Task: estimate the r²SCAN+rVV10 result for BiCs₂F₆Tl in Fm3̄m, cubic.
Answer: net moment 0.00 μB/atom